First-principles data

Task: estimate the optPBE-vdW result for the (10-10) surface of Y3PtIn3Sn2 in P-62m (13.0 Å film).
Answer: work function 3.7 eV

Q: What does r2SCAN meta-GGA give for the (100) surface of KBa2BiO5 in Immm, No. 71 (8.6 Å thick)?
A: The computed smallest direct gap is 1.767 eV.

Q: What does HSE06 hybrid DFT give for the (010) surface of ordered Hf0.5Zr1.5S3 in C2/m, No. 12 (10.7 Å thick)?
A: The work function is 3.9 eV.

Task: estimate the HSE06 hybrid DFT result for the (010) surface of Li3SbNi2O6 in C2/m, No. 12 (8.9 Å thick).
Answer: ionization energy 6.2 eV

Task: estimate the HSEsol result for a sheet of HfSnSe4 in P21/m (2 layers).
Answer: ionization energy 6.4 eV

Task: estimate the SOGGA result for Co substituting for Ni (8-fold site) in Hf2IrNi3Si4 in P-4m2 (1 in 12).
Answer: density of states within about 0.4 eV of the Fermi level 0.327 states/eV per atom

Q: What does r2SCAN meta-GGA give for the Co_Ru defect in ScRuAl5 in P4/mmm, No. 123 (1/4 substitution) (remark: doubtful)?
A: The substitution energy is 0.5 eV.

Task: estimate the DFT-LDA result for a sheet of Zr2PS2 in R-3m (1 layer).
Answer: density of states within about 0.2 eV of the Fermi level 0.395 states/eV per atom